Simulation summary

## rhenium (P6_3/mmc), free-standing 0.22 nm thick (0001) film, 1 atomic layer, 300 K, current along [11-20]
RPBE on rescaled r2SCAN geometries results
remark: not checked against measurements; the relaxation wasn't fully converged
ballistic conductance per unit width G/W: 9.39 G₀/nm
specific ballistic conductance G_b/A: 3.23 ×10¹⁵ S/m²
area-normalized ballistic conductance relative to bulk: 2.94
CRTA conductivity divided by the bulk value at identical τ: 4.45
majority-spin fraction of the ballistic conductance: 46 %

## nickel (Fm-3m), free-standing 0.69 nm thick (100) film, 4 atomic layers, 300 K, current along [001]
r2SCAN on rescaled PBEsol geometries results
remark: not checked against measurements
ballistic conductance per unit width G/W: 13.8 G₀/nm
specific ballistic conductance G_b/A: 1.54 ×10¹⁵ S/m²
area-normalized ballistic conductance relative to bulk: 0.915
CRTA conductivity divided by the bulk value at identical τ: 0.918
majority-spin fraction of the ballistic conductance: 34 %

## titanium (P6_3/mmc), free-standing 1.27 nm thick (10-10) film, 10 atomic layers, both faces Ti-terminated and cut 0.85 Å above the next layer, 300 K, current along [1-210]
r²SCAN results
remark: not checked against measurements; magnetic here, unlike the bulk, perhaps spuriously; functionals differ widely on its moments
ballistic conductance per unit width G/W: 9.08 G₀/nm
specific ballistic conductance G_b/A: 0.554 ×10¹⁵ S/m²
area-normalized ballistic conductance relative to bulk: 0.904
CRTA conductivity divided by the bulk value at identical τ: 0.787
majority-spin fraction of the ballistic conductance: 61 %

## purple plague (Fm-3m), free-standing 1.49 nm thick (110) film, 7 atomic layers, 300 K, current along [001]
PBEsol on rescaled r2SCAN geometries results
remark: not checked against measurements
ballistic conductance per unit width for a Fermi level shift of -0.2 eV: 13.7 G₀/nm
ballistic conductance per unit width for a Fermi level shift of -0.1 eV: 13.1 G₀/nm
ballistic conductance per unit width for a Fermi level shift of +0.1 eV: 11.3 G₀/nm
ballistic conductance per unit width for a Fermi level shift of +0.2 eV: 9.65 G₀/nm

## copper dialuminide (I4/mcm), free-standing 0.75 nm thick (101) film, 12 atomic layers, both faces Al-terminated and cut 0.34 Å above the next Cu layer, with 4.3 O atoms/nm² adsorbed in an ordered layer on the top face, 300 K, current along [010]
PBEsol on rescaled r2SCAN geometries results
remark: not checked against measurements
ballistic conductance per unit width G/W: 4.38 G₀/nm
specific ballistic conductance G_b/A: 0.452 ×10¹⁵ S/m²
area-normalized ballistic conductance relative to bulk: 0.474
CRTA conductivity divided by the bulk value at identical τ: 0.272
ballistic conductance normalised by that of the bare film for the same transport direction: 0.657

## titanium disilicide (Fddd), free-standing 3.09 nm thick (010) film, with a the shortest axis and c the longest, 45 atomic layers, both faces Si-terminated and cut 0.72 Å above the next Ti layer, 300 K, current along [10-1]
r²SCAN results
remark: not checked against measurements
ballistic conductance per unit width for a Fermi level shift of -0.2 eV: 20.3 G₀/nm
ballistic conductance per unit width for a Fermi level shift of -0.1 eV: 20.2 G₀/nm
ballistic conductance per unit width for a Fermi level shift of +0.1 eV: 17.8 G₀/nm
ballistic conductance per unit width for a Fermi level shift of +0.2 eV: 16.7 G₀/nm

## cobalt (P6_3/mmc), free-standing 1.19 nm thick (0001) film, 6 atomic layers, with 9.6 H atoms/nm² adsorbed in an ordered layer on the top face, 300 K, current along [11-20]
GGA-PBEsol results
remark: not checked against measurements
ballistic conductance per unit width G/W: 15.2 G₀/nm
specific ballistic conductance G_b/A: 0.990 ×10¹⁵ S/m²
area-normalized ballistic conductance relative to bulk: 0.887
CRTA conductivity divided by the bulk value at identical τ: 0.760
majority-spin fraction of the ballistic conductance: 44 %

## Pd2Al3 (P-3m1), free-standing 0.21 nm thick (11-20) film, 1 atomic layer, 300 K, current along [0001]
RPBE on rescaled r2SCAN geometries results
remark: not checked against measurements
ballistic conductance per unit width G/W: 3.61 G₀/nm
specific ballistic conductance G_b/A: 1.31 ×10¹⁵ S/m²
area-normalized ballistic conductance relative to bulk: 2.87
CRTA conductivity divided by the bulk value at identical τ: 2.76

## MoP (P-6m2), free-standing 3.02 nm thick (0001) film, 19 atomic layers, both faces Mo-terminated, with 5.5 H atoms/nm² adsorbed in an ordered layer on the top face, 300 K, current along [11-20]
PBEsol on rescaled r2SCAN geometries results
remark: not checked against measurements
ballistic conductance per unit width G/W: 21.4 G₀/nm
specific ballistic conductance G_b/A: 0.553 ×10¹⁵ S/m²
area-normalized ballistic conductance relative to bulk: 0.881
CRTA conductivity divided by the bulk value at identical τ: 0.567
ballistic conductance normalised by that of the bare film for the same transport direction: 0.891